crystal; space group; case; functional; remark; result
TaTi2VSi4; No. 47; -; PBEsol; -; density of states N(E) averaged over approximately E_F ± 0.2 eV 0.549 states/eV per atom
ScVSe2Te2; No. 187; -; PBE+D3(BJ); -; "density of states N(E) averaged over approximately E_F ± 0.2 eV 0.529 states/eV per atom; spin polarisation near the Fermi level -30.93 %; maximum spin magnetic moment on a single atom 0.844 μB"
Ga2NP; No. 160; -; r²SCAN; -; density of states N(E) averaged over approximately E_F ± 0.2 eV 0.058 states/eV per atom
MoZrN2; P4/mmm; on the lattice of HfZrN2; PBEsol; -; "density of states N(E) averaged over approximately E_F ± 0.2 eV 0.691 states/eV per atom; mean magnitude of the group velocity on the Fermi surface 4.632 10⁵ m/s; shear modulus (VRH average) 94.59 GPa; isotropic Young's modulus in the Voigt–Reuss–Hill (VRH) scheme 249.1 GPa; elastic stiffness coefficient c11 331.7 GPa; elastic stiffness coefficient c12 235.6 GPa"
HfZr2Ti2N5; No. 139; (110) plane strained biaxially by -1.2%; revPBE; -; density of states N(E) averaged over approximately E_F ± 0.2 eV 0.402 states/eV per atom
CdPt3; No. 221; in the MnPt3 lattice; AM05; -; "density of states N(E) averaged over approximately E_F ± 0.2 eV 0.792 states/eV per atom; mean magnitude of the group velocity on the Fermi surface 4.893 10⁵ m/s"
Ta2CS; R-3m; -; r²SCAN; -; "density of states N(E) averaged over approximately E_F ± 0.2 eV 0.360 states/eV per atom; mean magnitude of the group velocity on the Fermi surface 5.540 10⁵ m/s"
ordered W0.5Mo0.5N; No. 51; +1% [010] uniaxial strain; LDA; -; density of states N(E) averaged over approximately E_F ± 0.2 eV 0.430 states/eV per atom
L11 NiCu; No. 166; P = 1.5 GPa; r²SCAN; -; "density of states N(E) averaged over approximately E_F ± 0.2 eV 0.786 states/eV per atom; mean magnitude of the group velocity on the Fermi surface 3.746 10⁵ m/s"
LaPd2Ge2; No. 139; -1.5% [001] uniaxial strain; revTPSS; -; density of states N(E) averaged over approximately E_F ± 0.2 eV 0.529 states/eV per atom
Ga4NAs3; No. 65; in the In4NAs3 lattice; PBE; -; density of states N(E) averaged over approximately E_F ± 0.2 eV 0.565 states/eV per atom
TiHf3C3N; R3m; -; PBE; -; density of states N(E) averaged over approximately E_F ± 0.2 eV 0.144 states/eV per atom
Ag2PbSnS4; No. 12; -; PBE+D3; -; density of states N(E) averaged over approximately E_F ± 0.2 eV 0.216 states/eV per atom
ordered W0.5Mo0.5S3; No. 99; -; LDA; -; density of states N(E) averaged over approximately E_F ± 0.2 eV 0.276 states/eV per atom
TaPbSe2; P-6m2; at 2 GPa; PBEsol; -; "density of states N(E) averaged over approximately E_F ± 0.2 eV 0.407 states/eV per atom; mean magnitude of the group velocity on the Fermi surface 4.994 10⁵ m/s; Drude plasma energy ħω_p averaged over directions 4.337 eV; Drude plasma frequency for light polarized in the basal plane 5.047 eV; Drude plasma energy ħω_p along the c axis 2.341 eV; direction-averaged ρλ 18.10 10⁻¹⁶ Ω m²"
GaAlB2Sb4; Pmm2; -; r²SCAN; -; density of states N(E) averaged over approximately E_F ± 0.2 eV 0.272 states/eV per atom
MnP-type NiSi; Pnma; -3% biaxial strain in the (010) plane; PBEsol; doubtful: the k-mesh, or the interpolation on it, may be too coarse; density of states N(E) averaged over approximately E_F ± 0.2 eV 0.232 states/eV per atom
PdAu; R-3m; +1.2% biaxial strain in the (10-10) plane; PBE; -; "density of states N(E) averaged over approximately E_F ± 0.2 eV 0.678 states/eV per atom; mean magnitude of the group velocity on the Fermi surface 4.943 10⁵ m/s; strain energy per atom 2.520 meV atom⁻¹; average in-plane normal stress (+ tensile, − compressive) 2.174 GPa"
RuPb2; No. 136; -; revTPSS; doubtful; density of states N(E) averaged over approximately E_F ± 0.2 eV 0.364 states/eV per atom
TiHfCN; No. 123; under biaxial strain of +2% in the (001) plane, other dimensions fixed; PBEsol; -; "density of states N(E) averaged over approximately E_F ± 0.2 eV 0.293 states/eV per atom; mean magnitude of the group velocity on the Fermi surface 6.690 10⁵ m/s; strain energy per atom 18.47 meV atom⁻¹; average in-plane normal stress (+ tensile, − compressive) 13.13 GPa"
PdNiAu2Sn4; No. 164; (0001) plane strained biaxially by +2.4%; PBEsol; -; "density of states N(E) averaged over approximately E_F ± 0.2 eV 0.455 states/eV per atom; strain energy per atom 9.745 meV atom⁻¹; average in-plane normal stress (+ tensile, − compressive) 3.323 GPa"
MnHg2Sn2; No. 69; -; WC; -; "density of states N(E) averaged over approximately E_F ± 0.2 eV 0.370 states/eV per atom; spin polarisation near the Fermi level 51.15 %; maximum spin magnetic moment on a single atom 1.110 μB"
TaWTe4; No. 187; under biaxial strain of -3% in the (0001) plane, other dimensions fixed; rev-vdW-DF2; -; "density of states N(E) averaged over approximately E_F ± 0.2 eV 0.701 states/eV per atom; average in-plane normal stress (+ tensile, − compressive) -4.950 GPa"
ZrMg3; Pm-3m; on the lattice of ZrCd3; LDA; -; "density of states N(E) averaged over approximately E_F ± 0.2 eV 0.892 states/eV per atom; mean magnitude of the group velocity on the Fermi surface 3.460 10⁵ m/s"